DFT results

We ran GGA-PBEsol on HfZr3O8 (I-42m, No. 121) (remark: without LO-TO splitting) and found that its highest Γ-point phonon frequency is 691 cm^-1.

We ran GGA-PBEsol on LaFeGe3 (I4mm) (-1.5% biaxial strain in the (001) plane) and found that its lowest optical-branch frequency at the BZ center (negative for an imaginary mode) is 108.1 cm^-1.

We ran GGA-PBEsol on Ca3Zn3BiP2H3 (R3, No. 146) and found that its Debye temperature (elastic) is 353.5 K.

When NbAl7 (P2/m, No. 10) is calculated with PET-OMAD-S (machine-learned potential), the volume per atom is 16.1 Å3/atom.